compound & space group & system & theory & remark & result \\
\hline
pristine (100) face of TiN & - & ordered monolayer of the alkyne C12H5F17 (R-C≡CH → RCC* + ½ H2, R = 1H,1H,2H,2H-perfluorodecyl), 3.2 × 10¹⁴ molecules/cm², 2 per cell & optB88-vdW on rev-vdW-DF2 geometries & this kind of calculation missed its lab check; such changes were mostly too negative; noisy by about 0.05 eV & work function change upon coating 2.30 eV \\
orthorhombic TiSi2 & Cmcm & freestanding (110) thin film (t = 1.14 nm), atomic layers: 20, termination: Si on both faces, as-cut spacing to next Si layer: 0.40 Å, temperature: 300 K, transport direction: [001] & r2SCAN meta-GGA & not checked against measurements & ballistic conductance divided by width (Gb/W) 4.11 G₀/nm; ballistic Landauer conductance per cross-sectional area G/A 0.280 ×10¹⁵ S/m²; ballistic conductance per area normalized to the bulk value 0.747; relative conductivity σ/σ_bulk (constant-τ approximation, same τ for both) 0.377 \\
α-quartz SiO2 & P3221 & F-Zr pair (F_i–Zr_Si), charge 0, spin 1/2, about C1 symmetry, nucleus: Si with 4 O at 1.61 to 1.63 Å, 3.53 Å from the atom with the most spin & DD-PBE0 on HSE06 geometries & - & Voronoi spin population of the atom 0.000 electrons \\
Y/W co-substituted Pca2₁ ZrO2 (Y on 12.5% of cation sites, W on 6.25% of cation sites) & - & zero stress, single Zr26Y4W2O64 SQS, homogeneous polarization switching via Pbcm, O ions crossing the cation planes & HSE06 on r2SCAN+rVV10 geometries & - & computed energy gap (at the transition state) 3.42 eV \\
β-phase Si3N4(10-10) with 4.5 NH2 and 4.5 NH per nm² and 6.0 HF per nm² adsorbed on it & - & 1.32 nm² surface cell & r2SCAN+rVV10 & - & number of broken back bonds per cell 0 \\
surface reaction Hf(NH2)Br2_ads → Hf(NH2)Br_ads + Br_ads on HfN(100), Hf/N termination & - & - & harmonic transition-state theory on rev-vdW-DF2 & this method missed its lab check on barriers & decadic logarithm of the forward rate coefficient in s⁻¹ at 200 °C 10.3; decadic logarithm of the forward rate coefficient in s⁻¹ at 300 °C 10.7; decadic logarithm of the forward rate coefficient in s⁻¹ at 400 °C 10.9; log10 kb (s⁻¹ per site, unit coverages) at 300 °C 9.7 \\
pristine (100) face of ZrN & - & ordered monolayer of the phosphonic acid C4H11O3P (R-PO(OH)2 → RPO3H* + ½ H2, R = butyl) & BEEF-vdW on rev-vdW-DF2 geometries & this kind of calculation missed its lab check & packing density with the lowest energy per molecule among 3.18, 3.82 and 4.77 3.18 molecules/nm² \\
saddle point for the gas-phase SiH2I2 + SiCl(CH3)3 → SiHClI2 + SiH(CH3)3 ligand-exchange reaction & - & singlet PES & ωB97X-D3(BJ) & - & length of the forming Si–H bond 1.76 angstrom; Mayer bond order of the forming Si-H bond 0.32 \\
3C-SiC & - & Li-on-C substitution, q = +1, spin moment 2 μB, Li relaxed off-site into an interstitial-vacancy-like configuration, defect density 1e20 cm⁻³, without phonon-carrier scattering & r2SCAN + T-matrix and Boltzmann transport & this method missed its lab check on dopants that give free carriers; the defect's scattering is probably a little low; leaves out scattering by the defect's spin or reorientation; rough, as a distortion around the defect is nearly unstable & mean defect scattering rate of 2 THz phonons 43 ns⁻¹; mean defect scattering rate of 3 THz phonons 290 ns⁻¹; mean defect scattering rate of 4 THz phonons 280 ns⁻¹; mean defect scattering rate of 6 THz phonons 200 ns⁻¹; mean defect scattering rate of 8 THz phonons 170 ns⁻¹; mean defect scattering rate of 12 THz phonons 140 ns⁻¹ \\
amorphous Ga-Zn-O with Ga:Zn = 5:1 & - & O atom (bonded to 3 Ga; 3.53 Å from the defect) at interstitial H (charge -1; as H on metal; nearest metals Ga at 1.6 Å, Ga at 1.6 Å, Ga at 2.9 Å, Ga at 3.0 Å and Ga at 3.3 Å) & HSE06 on r2SCAN geometries & such values missed their lab check; a learned potential made the glass; usually not the lowest form at this charge & ¹⁷O quadrupolar coupling constant C_Q 5.00 MHz \\
Ru(0001)-(1×1)-H with H in all fcc hollows & - & N atom (in a molecule with no bond to the surface; bonded to 2 C and Si) of intact adsorbed SiMe3(NMe2), 0.99 nm⁻² coverage & r2SCAN ΔSCF on r2SCAN+rVV10 geometries & not checked against measurements & initial-state N 1s CLS (ref.: N bonded to 2 C and Si in gas-phase DMATMS, work function Φ of the adsorbate-free surface added) 0.86 eV \\
gaseous AsOCl3 & - & name: trichlorooxoarsenic & binary-encounter-Bethe (BEB) theory on G0W0 levels//ωB97X-D3(BJ) & not checked against measurements & electron-impact ionisation rate coefficient for Maxwellian electrons at kT = 2 eV 1.7e-16 m³/s; electron-impact ionisation rate coefficient for Maxwellian electrons at kT = 3 eV 1.9e-15 m³/s; electron-impact ionisation rate coefficient for Maxwellian electrons at kT = 5 eV 1.5e-14 m³/s; electron-impact ionisation rate coefficient for Maxwellian electrons at kT = 10 eV 9.1e-14 m³/s \\